1. α-Al$_2$O$_3$ (R-3c, rhombohedral), As atom occupying an Al lattice site, net spin 1 μB at charge -1 and 0 μB at charge -2: HSE06 (remark: such values missed their lab check) Franck–Condon relaxation energy in charge state -1 after a vertical transition from charge state -2 1.70 eV, dimensionless Huang–Rhys coupling constant S for the defect relaxing in charge state -1 from its charge -2 geometry 36, effective phonon frequency ħΩ for charge state -1 in the -1/-2 configuration coordinate diagram 40 meV, Franck–Condon relaxation energy in charge state -2 after a vertical transition from charge state -1 1.52 eV, dimensionless Huang–Rhys coupling constant S for the defect relaxing in charge state -2 from its charge -1 geometry 34, effective phonon frequency ħΩ for charge state -2 in the -1/-2 configuration coordinate diagram 38 meV
2. monoclinic ZrO$_2$ (P2$_1$/c, monoclinic), Ni atom occupying a Zr lattice site, net spin 2 μB at charge 0 and 1 μB at charge -1: r2SCAN (remark: the same atoms are lower as another defect; the spin is unsure; from an extrapolated curve; such values missed their lab check) Franck–Condon relaxation energy in charge state 0 after a vertical transition from charge state -1 0.84 eV, dimensionless Huang–Rhys coupling constant S for the defect relaxing in charge state 0 from its charge -1 geometry 21
3. diamond cubic Si (Fd-3m), Sn on Si's site next to interstitial Ni, net spin 1 μB at charge +1 and 0 μB at charge 0: HISS (remark: the pair isn't bound at some charges; such values missed their lab check) Franck–Condon relaxation energy in charge state +1 after a vertical transition from charge state 0 0.11 eV, dimensionless Huang–Rhys coupling constant S for the defect relaxing in charge state +1 from its charge 0 geometry 4.4, effective phonon frequency ħΩ for charge state +1 in the +1/0 configuration coordinate diagram 26 meV, Franck–Condon relaxation energy in charge state 0 after a vertical transition from charge state +1 0.11 eV, dimensionless Huang–Rhys coupling constant S for the defect relaxing in charge state 0 from its charge +1 geometry 4.3, effective phonon frequency ħΩ for charge state 0 in the +1/0 configuration coordinate diagram 26 meV
4. α-quartz SiO$_2$, Al atom occupying a Si lattice site next to a Sn atom occupying a Si lattice site, net spin 1 μB at charge 0 and 0 μB at charge -1: r2SCAN (remark: the pair isn't bound at some charges; from an extrapolated curve; such values missed their lab check) Franck–Condon relaxation energy in charge state 0 after a vertical transition from charge state -1 0.64 eV, dimensionless Huang–Rhys coupling constant S for the defect relaxing in charge state 0 from its charge -1 geometry 15
5. HfZrO$_4$ (Pc, monoclinic), Y atom occupying a Zr lattice site next to the O vacancy, on the O site with 1 Hf + 2 Zr neighbours at a mean 2.11 Å, net spin 0 μB at charge -1 and 1 μB at charge -2, in a metastable form at charge -1: HISS (remark: one charge is never the lowest (negative U); the pair isn't bound at some charges; such values missed their lab check) Franck–Condon relaxation energy in charge state -1 after a vertical transition from charge state -2 0.96 eV, dimensionless Huang–Rhys coupling constant S for the defect relaxing in charge state -1 from its charge -2 geometry 24, effective phonon frequency ħΩ for charge state -1 in the -1/-2 configuration coordinate diagram 33 meV, Franck–Condon relaxation energy in charge state -2 after a vertical transition from charge state -1 0.83 eV, dimensionless Huang–Rhys coupling constant S for the defect relaxing in charge state -2 from its charge -1 geometry 21, effective phonon frequency ħΩ for charge state -2 in the -1/-2 configuration coordinate diagram 32 meV
6. monoclinic HfO$_2$ (P2$_1$/c, monoclinic), Nb atom occupying a Hf lattice site next to a Si atom occupying a Hf lattice site, net spin 1 μB at charge -2 and 2 μB at charge -3: HSE06 (remark: may be a broken-symmetry spin state; the pair isn't bound at some charges; such values missed their lab check) Franck–Condon relaxation energy in charge state -2 after a vertical transition from charge state -3 1.08 eV, dimensionless Huang–Rhys coupling constant S for the defect relaxing in charge state -2 from its charge -3 geometry 20, effective phonon frequency ħΩ for charge state -2 in the -2/-3 configuration coordinate diagram 49 meV, Franck–Condon relaxation energy in charge state -3 after a vertical transition from charge state -2 0.99 eV, dimensionless Huang–Rhys coupling constant S for the defect relaxing in charge state -3 from its charge -2 geometry 19, effective phonon frequency ħΩ for charge state -3 in the -2/-3 configuration coordinate diagram 45 meV
7. cassiterite (SnO$_2$), Ni atom occupying a Sn lattice site, net spin 1 μB at charge +1 and 0 μB at charge 0: DD-r²SCAN (remark: a lower electronic state was found; such values missed their lab check) Franck–Condon relaxation energy in charge state +1 after a vertical transition from charge state 0 1.04 eV, dimensionless Huang–Rhys coupling constant S for the defect relaxing in charge state +1 from its charge 0 geometry 31, effective phonon frequency ħΩ for charge state +1 in the +1/0 configuration coordinate diagram 27 meV, Franck–Condon relaxation energy in charge state 0 after a vertical transition from charge state +1 1.15 eV, dimensionless Huang–Rhys coupling constant S for the defect relaxing in charge state 0 from its charge +1 geometry 31, effective phonon frequency ħΩ for charge state 0 in the +1/0 configuration coordinate diagram 32 meV
8. wurtzite ZnO (P63mc), Sb on Zn's site, net spin 0 μB at charge +3 and 1 μB at charge +2, in a metastable form at charge +3: r2SCAN (remark: one charge is never the lowest (negative U); from an extrapolated curve; such values missed their lab check) Franck–Condon relaxation energy in charge state +2 after a vertical transition from charge state +3 0.65 eV, dimensionless Huang–Rhys coupling constant S for the defect relaxing in charge state +2 from its charge +3 geometry 14
9. C (Fd-3m, cubic), substitutional W impurity, net spin 1 μB at charge -1 and 0 μB at charge -2, in a metastable form at charge -1: HSE06 (remark: such values missed their lab check) Franck–Condon relaxation energy in charge state -1 after a vertical transition from charge state -2 0.33 eV, dimensionless Huang–Rhys coupling constant S for the defect relaxing in charge state -1 from its charge -2 geometry 9.7, effective phonon frequency ħΩ for charge state -1 in the -1/-2 configuration coordinate diagram 34 meV, Franck–Condon relaxation energy in charge state -2 after a vertical transition from charge state -1 0.38 eV, dimensionless Huang–Rhys coupling constant S for the defect relaxing in charge state -2 from its charge -1 geometry 11, effective phonon frequency ħΩ for charge state -2 in the -1/-2 configuration coordinate diagram 35 meV
10. InGaZnO$_4$ (P2/m, monoclinic), N atom occupying an O lattice site next to a Sn atom occupying a Ga lattice site, with its cations ordered, on the O site with 2 Ga + 2 Zn neighbours at a mean 2.03 Å, net spin 1 μB at charge +3 and 0 μB at charge +2: HISS (remark: one charge is never the lowest (negative U); the pair isn't bound at some charges; such values missed their lab check) Franck–Condon relaxation energy in charge state +3 after a vertical transition from charge state +2 1.41 eV, dimensionless Huang–Rhys coupling constant S for the defect relaxing in charge state +3 from its charge +2 geometry 46, effective phonon frequency ħΩ for charge state +3 in the +3/+2 configuration coordinate diagram 27 meV, Franck–Condon relaxation energy in charge state +2 after a vertical transition from charge state +3 1.58 eV, dimensionless Huang–Rhys coupling constant S for the defect relaxing in charge state +2 from its charge +3 geometry 43, effective phonon frequency ħΩ for charge state +2 in the +3/+2 configuration coordinate diagram 33 meV
11. beta-Si$_3$N$_4$, Hf atom occupying a Si lattice site next to a Mg atom occupying a Si lattice site, net spin 1 μB at charge +1 and 0 μB at charge 0, in a metastable form at charge 0: HSE06 (remark: from an extrapolated curve; such values missed their lab check) Franck–Condon relaxation energy in charge state +1 after a vertical transition from charge state 0 0.64 eV, dimensionless Huang–Rhys coupling constant S for the defect relaxing in charge state +1 from its charge 0 geometry 10
12. 4H-SiC (P63mc), Mg on Si's site next to Si on C's site, on the quasi-cubic site of C and the quasi-cubic site of Si, net spin 2 μB at charge +2 and 1 μB at charge +1, in a metastable form at charge +1: HSE06 (remark: one charge is never the lowest (negative U); it has rearranged away from the named sites; such values missed their lab check) Franck–Condon relaxation energy in charge state +2 after a vertical transition from charge state +1 0.37 eV, dimensionless Huang–Rhys coupling constant S for the defect relaxing in charge state +2 from its charge +1 geometry 6.8, effective phonon frequency ħΩ for charge state +2 in the +2/+1 configuration coordinate diagram 46 meV, Franck–Condon relaxation energy in charge state +1 after a vertical transition from charge state +2 0.34 eV, dimensionless Huang–Rhys coupling constant S for the defect relaxing in charge state +1 from its charge +2 geometry 6.3, effective phonon frequency ħΩ for charge state +1 in the +2/+1 configuration coordinate diagram 46 meV
13. wurtzite GaN (P63mc), P on N's site next to interstitial F, net spin 0 μB at charge +3 and 1 μB at charge +2, in a metastable form at charge +2: HSE06 (remark: it has rearranged away from the named sites; one charge is never the lowest (negative U); from an extrapolated curve; such values missed their lab check) Franck–Condon relaxation energy in charge state +2 after a vertical transition from charge state +3 0.88 eV, dimensionless Huang–Rhys coupling constant S for the defect relaxing in charge state +2 from its charge +3 geometry 32
14. monoclinic Ga$_2$O$_3$, Sb atom occupying a Ga lattice site, on the Ga site with 6 O neighbours at a mean 2.00 Å, net spin 0 μB at charge +2 and 1 μB at charge +1: HISS (remark: one charge is never the lowest (negative U); from an extrapolated curve; such values missed their lab check) Franck–Condon relaxation energy in charge state +1 after a vertical transition from charge state +2 1.33 eV, dimensionless Huang–Rhys coupling constant S for the defect relaxing in charge state +1 from its charge +2 geometry 27
15. anatase (TiO$_2$), Cr atom occupying a Ti lattice site, net spin 2 μB at charge 0 and 3 μB at charge -1: r2SCAN (remark: such values missed their lab check) Franck–Condon relaxation energy in charge state 0 after a vertical transition from charge state -1 0.86 eV, dimensionless Huang–Rhys coupling constant S for the defect relaxing in charge state 0 from its charge -1 geometry 15, effective phonon frequency ħΩ for charge state 0 in the 0/-1 configuration coordinate diagram 48 meV, Franck–Condon relaxation energy in charge state -1 after a vertical transition from charge state 0 0.95 eV, dimensionless Huang–Rhys coupling constant S for the defect relaxing in charge state -1 from its charge 0 geometry 18, effective phonon frequency ħΩ for charge state -1 in the 0/-1 configuration coordinate diagram 47 meV